* HfO2 (Pca21), C on O's site next to Ti on Hf's site, charge -1, spin 1/2, on the O site with 3 Hf at a mean 2.10 Å, about C1 symmetry, nucleus: O with 4 Hf at 2.13 to 2.25 Å, 2.86 Å from the atom with the most spin: HSE (remark: this charge is never the stable one; the electron may be partly the host's own) Np↑ − Np↓ in the atom's PAW sphere 0.014 electrons
* gaseous Hf(iPr)(NMe2)3⁻, doublet, anion of: tris(dimethylamido)(isopropyl)hafnium: ωB97X-D3(BJ) (remark: the ion is at best metastable) lowest Hirshfeld group spin population among the N(CH3)2 ligands 0.06, max Hirshfeld ρ_spin (one NMe2 ligand) 0.11
* Ru(0001), with a quarter layer of O in hcp hollows (2×2), O atom (bonded to C, and to Ru of the surface; one of 3 alike) of intact adsorbed Co(CO)3(NO), coverage 0.99 per nm²: RPBE ΔSCF on r²SCAN+rVV10 geometries (remark: its lab check passed, but had no case like this) BE(O 1s) relative to the Fermi edge with single-line experimental calibration 530.99 eV
* Co substituting for Si at the (112)[1-10] symmetric tilt grain boundary in C11b WSi2, substituting on the most compressed Si site, one solute atom per 0.82 nm²: r²SCAN (remark: not checked against measurements) solute segregation energy, referenced to a substitutional site in bulk WSi2 (negative values favour segregation) -0.31 eV